First-principles data

crystal	system	method	remark	quadrupole interaction constant C_Q of the ⁷¹Ga nucleus [MHz]
underdense amorphous InGaZnO<sub>4</sub> of density 5.24 g/cm³	Ga atom (bonded to 4 O at 1.79 to 1.89 Å), pristine structure from quench run 3	LAK on r2SCAN geometries	such values missed their lab check; a learned potential made the glass	14.6